DFT results

## clean (0001) facet of Ru, reaction [C4H4S]* + Ru(tmm)(CO)3 → [C4H4S]Ru(tmm)(CO)2* + CO (Ru(tmm)(CO)3 = tricarbonyl(trimethylenemethane)ruthenium) at a full inhibitor layer of thiophene (bound by thiophene → C4H4S*; 2.5 per nm²), 1.57 nm² surface unit cell, gas-phase pressure of 10 Pa
transition-state theory on r2SCAN+rVV10 results
remark: not checked against measurements; an unconfirmed saddle; with estimated vibrations
log10 of the prefactor of the reaction from the adsorbed state in s⁻¹ (250 °C): 12.5
log10 of the rate constant of the reaction from the adsorbed state in s⁻¹ (250 °C): 7.3

## clean (110) facet of W, reaction HfCp(NMe2)3 → Hf(C5H5)(NMe2)2* + NMe2* (HfCp(NMe2)3 = (cyclopentadienyl)tris(dimethylamido)hafnium) at a full inhibitor layer of butylphosphonic acid (bound by BuPO3H2 → PC4H10O3* + ½ H2; 5.4 per nm²), 1.48 nm² surface unit cell, gas-phase pressure of 10 Pa
transition-state theory on r2SCAN+rVV10 results
remark: not checked against measurements; a surface atom is drawn up, over an unknown barrier; from a constrained structure, not a true saddle; with estimated vibrations
log10 of the prefactor of the reaction from the adsorbed state in s⁻¹ (250 °C): 8.2
log10 of the rate constant of the reaction from the adsorbed state in s⁻¹ (250 °C): -89.3

## amorphous SiO$_2$ with 4.1 OH/nm², reaction [C5H13O2Si]* + Mo(PhEt)2 → [C5H13O2Si]Mo(PhEt)* + PhEt (Mo(PhEt)2 = bis(ethylbenzene)molybdenum) at a full inhibitor layer of trimethoxy(propyl)silane (bound by Si(nPr)(OMe)3 + H* → SiC5H13O2* + CH4O; 2.8 per nm²), less one molecule per cell,, 1.45 nm² surface unit cell, gas-phase pressure of 10 Pa
transition-state theory on r2SCAN+rVV10 results
remark: not checked against measurements; from a constrained structure, not a true saddle; one patch of a glass that a learned potential made; the constraint may raise the top; the slab has a lower form; with estimated vibrations
log10 of the prefactor of the reaction from the adsorbed state in s⁻¹ (250 °C): 12.7
log10 of the rate constant of the reaction from the adsorbed state in s⁻¹ (250 °C): -14.5